DFT results

Compound & Space group & Case & Functional & Remark & Result \\
\hline
Sr$_8$BiSb$_5$ & I-4, No. 82 & neutral vacant Sb site (site 2 of 2), supercell size: 28 atoms & r2SCAN+SOC & - & density of states N(E) averaged over approximately E$_F$ ± 0.4 eV 0.354 states/eV per atom \\
Tl$_2$CdGeS$_4$(001) surface & I-42m, No. 121 & film thickness 6.5 Å & DFT (PBEsol) & doubtful & workfunction 5.5 eV \\